{"formula": "Zn2GaAl3O8", "sg": "Cm", "xc": "revPBE", "remark": "doubtful: it includes the strain energy of another functional's geometry", "formation energy [eV per atom]": -2.2}
{"formula": "MgGa2GeN4", "sg": "I-4", "case": "+3% biaxial strain in the (110) plane, other dimensions held", "xc": "PBEsol", "lowest optical phonon at the zone centre (negative if imaginary) [cm⁻¹]": 192.6, "mean electronic relative permittivity": 6.026}
{"formula": "rhombohedral Ca6V3FeO12 (calcium vanadium iron oxide)", "sg": "#155", "xc": "PBE+U", "formation energy [eV per atom]": -2.9}
{"formula": "trigonal Li2CuClBr2", "sg": "#156", "xc": "PBE", "volume [Å³ per atom]": 20}
{"formula": "rhombohedral LaNi2BO6", "sg": "#155", "xc": "PBE", "formation energy [eV per atom]": -1.5}
{"formula": "cinnabar-type mercury monoxide", "case": "+1.5% biaxial strain in the (0001) plane", "xc": "MACE-MPA-0+D3(BJ) (machine-learned potential)", "remark": "without LO-TO splitting", "highest zone-center phonon frequency [cm⁻¹]": 555}
{"formula": "monoclinic ordered Sn0.75Ge0.25O", "sg": "#12", "xc": "rev-vdW-DF2", "calculated band gap [eV]": 0.3}
{"formula": "rhombohedral ordered LiTa0.5Nb0.5O3", "sg": "#148", "case": "-1% uniaxial strain along [1-100]", "xc": "SevenNet-0 (machine-learned potential)", "volume [Å³ per atom]": 11}
{"formula": "tetragonal intermetallic AuBi4", "sg": "#125", "xc": "PBE", "volume [Å³ per atom]": 30}
{"formula": "MoReSe4", "case": "sheet, on the lattice of MoReS4", "xc": "PBE", "work function [eV]": 4.1}
{"formula": "zinc-blende tantalum(IV) carbide", "xc": "WC", "bulk modulus [GPa]": 236, "experiment": "TaC (Fm-3m): bulk modulus = 330 GPa"}
{"formula": "orthorhombic intermetallic WRu4Ir", "sg": "#38", "case": "-3.6% uniaxial strain along [100], other dimensions held", "xc": "PBEsol", "density of states within about 0.2 eV of the Fermi level [states/eV per atom]": 0.780, "energy relative to the unstrained cell [meV/atom]": 41.20, "uniaxial stress, positive in tension [GPa]": -27.52}
{"formula": "tetragonal SrPbF4 (strontium lead fluoride)", "sg": "#123", "xc": "PBEsol", "lowest optical phonon at the zone centre (negative if imaginary) [cm⁻¹]": 75.78}
{"formula": "orthorhombic NaLaSn2O6 (sodium lanthanum tin oxide)", "sg": "#25", "xc": "PBE+D3(BJ)", "calculated smallest direct gap [eV]": 2.533}
{"formula": "RuCo3Si4", "sg": "R3", "case": "+1% biaxial strain in the (0001) plane", "xc": "PBE", "density of states within about 0.2 eV of the Fermi level [states/eV per atom]": 0.588, "spin polarisation near the Fermi level [%]": -51.38, "largest spin moment on one atom [μB]": 0.290, "energy relative to the unstrained cell [meV/atom]": 2.644, "mean in-plane stress, positive in tension [GPa]": 3.558}
{"formula": "orthorhombic intermetallic Fe14CoNi", "sg": "#65", "case": "-1% biaxial strain in the (001) plane", "xc": "PBE", "density of states within about 0.4 eV of the Fermi level [states/eV per atom]": 0.864, "spin polarisation near the Fermi level [%]": -4.67, "largest spin moment on one atom [μB]": 2.524, "energy relative to the unstrained cell [meV/atom]": 2.782, "mean in-plane stress, positive in tension [GPa]": -3.502}